formula & symmetry & system & theory & remark & result & experiment \\
\hline
Al2CuIr & - & film, in (110) orientation,, approximately 8 Å thick, with Ti on the outermost Al sites & GGA-PBEsol & - & electron work function 4.25 eV & - \\
ordered Sb2S0.5Se2.5 & - & neutral S(Se) (site 1 of 3) in a sheet, cell size N_atoms = 20 & GGA-PBEsol & - & ionization energy 5.39 eV & - \\
Al3GaAs4 & P-43m & - & GFN1-xTB (tight binding) & - & ΔE_mix vs. F-43m AlAs and F-43m GaAs -22.56 meV atom⁻¹ & - \\
Au4Mn & I4/m & (110) slab, 4.6 Å thick layer & GGA-PBEsol & - & average nearest-neighbor distance 2.685 angstrom; film thickness t from the outermost nuclear positions 3.224 angstrom; min. internuclear distance 2.655 angstrom & - \\
AgP2 & P2_1/c & (001) slab, 7.2 Å thick layer & GGA-PBE & doubtful: the gap is so narrow that the bands may be crossed or inverted & computed minimum direct band gap 0.158 eV & - \\
IrRu2 & Immm & (100) slab, 8.1 Å thick layer & r²SCAN & - & electron work function 4.40 eV & - \\
CSiO4 & P321 & - & SevenNet-l3i5 (machine-learned potential) & - & E_form -1.62 eV per atom & - \\
orthorhombic NiTiSi & Pnma & - & MS2 & - & computed bandgap energy 0.00 eV & - \\
Bi2Te3 & R-3m & sheet, 1 layer & PBEsol+D3(BJ) & - & E_vac − E_CBM 4.17 eV & Bi2Te3 (R-3m): electron affinity 5.2 eV \\
SnSTe & P3m1 & neutral Te(S) (site 1 of 2), cell size N_atoms = 24 & DFT-LDA & - & average DOS within approximately ±0.4 eV of the Fermi level 0.362 states/eV per atom & - \\
ordered CdSe0.8Te0.2 & I-4m2 & (100) slab, 6.7 Å thick layer & GGA-PBE & - & ionization energy 5.41 eV & - \\
ThOSe & P4/nmm & - & r²SCAN & - & E_form -3.23 eV per atom & - \\
Fe2Si & I4/mmm & Ga(Si), sublattice concentration 1/9 & GGA-PBEsol & - & average DOS within approximately ±0.4 eV of the Fermi level 0.883 states/eV per atom; spin polarization near the Fermi level 24.80 %; net spin magnetic moment per cell 20.03 μ_B; largest atomic spin magnetic moment 1.246 μ_B & - \\
ordered NaMnAs0.5Sb0.5 & P4mm & neutral V(Sb), 24 atoms per supercell, pure elements as reference & GGA-PBEsol & - & E_f 2.81 eV & - \\
Ti3Sr2BaO9 & P4/mmm & - & HSE & - & computed largest energy gap near the Fermi level 3.240 eV; computed energy separation between the highest filled and lowest empty states 3.240 eV & - \\
ordered MoS0.75Se0.75Te0.5 & P3m1 & Sb(Mo) (site 2 of 4), Sb doping level: 8.33% & r2SCAN+D3(BJ) & - & cell parameter a 3.366 angstrom; c-axis lattice parameter 25.84 angstrom; mean dopant-site bond length (CN = 6) 2.638 angstrom; per-atom volume change ΔV/V0 2.725 % & - \\
ordered MoS1.5Se0.5 & P2_1/m & - & r2SCAN+rVV10 & doubtful & conduction-band effective mass 0.62 m_e & - \\
Sn2AuIrZr2 & R3m & (11-20) slab, 9.0 Å thick layer & r²SCAN & - & computed bandgap energy 0.00 eV & - \\
ThNi2Ge2 & I4/mmm & Sb substituting for Ge, under +0.75% of biaxial strain in the (001) plane (on the ordered crystal's own axes), 10% Sb & AM05 & - & average DOS within approximately ±0.4 eV of the Fermi level 0.563 states/eV per atom & - \\
ordered In0.5GaAl0.5O3 & R3 & Cd(In), sublattice concentration 1/4 & GGA-PBE & doubtful: it includes the strain energy of another functional's geometry & energy of substitution 2.71 eV & - \\
zinc blende AlP & F-43m & (110) slab, 15.6 Å thick layer & TPSS & - & ionization energy 5.79 eV & - \\
ordered Sn0.2Ge0.8S1.4Se0.6 & - & freestanding sheet & rSCAN & doubtful: it includes the strain energy of another functional's geometry & ΔE_mix vs. isostructural 2D Sn5S7Se3 and 2D Ge5S7Se3 11.20 meV atom⁻¹ & - \\
MoW2N3 & Amm2 & neutral Mo(W) (site 2 of 2), 30 atoms per supercell, pure elements as reference & SevenNet-l3i5 (machine-learned potential) & - & E_f -0.66 eV & - \\
2H-MoS2 & - & - & PBE+D3(BJ) & - & cell parameter a 3.148 angstrom; c-axis lattice parameter 12.08 angstrom & a = 3.16, c = 12.294 Å (β (hP6)) \\
Si3CGe2 & Imm2 & (100) surface, 5.4 Å film & GGA-PBE & - & electron work function 4.82 eV & - \\
wolframite-type ScNbO4 & P2/c & (001) surface, 10.1 Å film & HSE & - & ionization energy 7.79 eV & - \\
AlIn2Sb3 & I-4m2 & (100) slab, 9.1 Å thick layer & HSE06@PBE & - & E_vac − E_CBM 3.65 eV & - \\
SnSi5C6 & P3m1 & Bi(Si) (site 2 of 5), sublattice concentration 1/20 & GGA-PBEsol & doubtful & net spin magnetic moment per cell 0.232 μ_B; largest atomic spin magnetic moment 0.024 μ_B & - \\
ordered GaAs0.5P0.5 & P-4m2 & neutral Ga(P), 32 atoms per supercell, pure elements as reference & RPBE & doubtful: it includes the strain energy of another functional's geometry & E_f 2.16 eV & - \\
Pt2GeSi & P21/m & (010) surface, 5.5 Å film & PET-MAD-S 1.6 (machine-learned potential) & - & E_surf 1.40 J/m^2 & - \\
Mg2Ge3O8 & C2/m & (100) slab, 14.6 Å thick layer & GGA-PBEsol & - & ionization energy 5.50 eV & - \\
SrInAl2As & P3m1 & P substituting for As, 1 in 6 & optB86b-vdW & - & average DOS within approximately ±0.4 eV of the Fermi level 0.382 states/eV per atom & - \\